Within r²SCAN+D3(BJ)-ATM+SOC, La2Cu2AlGa5 (Amm2, orthorhombic) is found to have a computed electronic band gap of 0.00 eV.
Within DFT (PBEsol), Lu2MoO6 (I-42m, tetragonal) is found to have a computed electronic band gap of 3.33 eV.
the CuAsTe3 (010) surface (Cmc21, orthorhombic) (9.3 Å film) was studied in HSE06 hybrid DFT, where its computed electronic band gap equals 0.00 eV.
TaNi2P2 (P-3m1, trigonal) was studied in HSE06 hybrid DFT, where its computed electronic band gap equals 0.00 eV.
Cd4MnS4Se (I-4) was studied in HISS, where its computed electronic band gap equals 2.34 eV.
Within optB88-vdW, Y2CBr2 (R-3m, rhombohedral) is found to have a computed electronic band gap of 0.87 eV.
Within HISS+SOC, a (110)-oriented slab of indium phosphide (about 10 Å thick, with Sb for the outermost P) is found to have a computed electronic band gap of 0.94 eV.
the Fe5Sn (10-10) surface (P-3m1, trigonal) (3.5 Å film) was studied in r2SCAN meta-GGA, where its computed electronic band gap equals 0.00 eV.
Within HSE06 hybrid DFT, the Cd4ZnSeTe4 (11-20) surface (R3m, rhombohedral) (4.5 Å film) is found to have a computed electronic band gap of 2.78 eV.
The (0001) surface of Ca3Sn (P63/m) (11.0 Å film) was studied in vdW-DF3-opt1, where its computed electronic band gap equals 0.00 eV.
the WNi3Zn2 (110) surface (P4/mmm, tetragonal) (3.8 Å film) was studied in HSE06 hybrid DFT, where its computed electronic band gap equals 0.00 eV.
Within HSE06 hybrid DFT, a (100)-oriented slab of CsBi2F7 (about 7 Å thick (on the ordered crystal's own axes), with Br for the outermost F) is found to have a computed electronic band gap of 4.46 eV.